Calculated properties

Within rev-vdW-DF2, CCHCH2CHCCH2CH2CHO adsorbed on Ir(111) is found to have a shortest interfacial C–Ir bond, adsorbate C to surface Ir of 2.00 Å, a shortest interfacial O–Ir bond, adsorbate O to surface Ir of 2.13 Å, a longest intra-adsorbate C-C bond length of 1.53 Å and a d(C–O) in the adsorbate of 1.42 Å. A Zn atom (bonded to 4 O; 3.44 Å from the defect) at an O vacancy (charge 0; the missing O was bonded to 2 Ga and 1 Zn; nearest metals Ga at 1.5 Å, Ga at 1.8 Å, Ga at 3.2 Å, Zn at 3.3 Å and Zn at 3.4 Å) in amorphous 1:1:2 indium-gallium-zinc oxide was studied in LAK on r2SCAN geometries (remark: such values missed their lab check; a learned potential made the glass; includes a lasting rearrangement of the glass), where its nuclear quadrupole coupling constant C_Q of ⁶⁷Zn equals -18.1 MHz. the gas-phase dissociation ScH(OMe)2⁺ → Sc(OMe)2 + H⁺ was studied in ωB97M-V//ωB97X-D3(BJ) (remark: not checked against measurements), where its energy of dissociation at 0 K equals 7.87 eV. Within HSE06 on r2SCAN geometries, an O atom (bonded to 4 In at 2.08 to 2.40 Å) in amorphous 10:1:1 indium-gallium-zinc oxide (defect-free, melt-quenched sample 4) (remark: such values missed their lab check; a learned potential made the glass) is found to have a C_Q (e²qQ/h) of ¹⁷O of 1.46 MHz.